Simulation summary

- isolated slab with 8 metal-atom layers built from bulk P21/c Hf0.5Zr0.5O2 in the (101) orientation, cations ordered in alternating Hf and Zr planes, 3 H2O per surface, in-plane cell area 41 Å²: r²SCAN+rVV10 (remark: not checked against measurements) cation sublattice layer spacing L1–L2 (L1 at the surface, both faces averaged) 1.596 angstrom, cation sublattice layer spacing L2–L3 (L1 at the surface, both faces averaged) 1.735 angstrom, cation sublattice layer spacing L3–L4 (L1 at the surface, both faces averaged) 1.674 angstrom, cation sublattice layer spacing L4–L5 (L1 at the surface, both faces averaged) 1.706 angstrom
- free-standing GeO2(100) (α-PbO2-type parent phase, Pbcn, No. 60, thickness of 12 cation layers), indexed with a = 4.3 Å, b = 5.3 Å, c = 4.8 Å, no adsorbates: r²SCAN+rVV10 (remark: not checked against measurements) cation sublattice layer spacing L1–L2 (L1 at the surface, both faces averaged) 2.117 angstrom, cation sublattice layer spacing L2–L3 (L1 at the surface, both faces averaged) 2.149 angstrom, cation sublattice layer spacing L3–L4 (L1 at the surface, both faces averaged) 2.157 angstrom, cation sublattice layer spacing L4–L5 (L1 at the surface, both faces averaged) 2.154 angstrom, cation sublattice layer spacing L5–L6 (L1 at the surface, both faces averaged) 2.154 angstrom, cation sublattice layer spacing L6–L7 (L1 at the surface, both faces averaged) 2.155 angstrom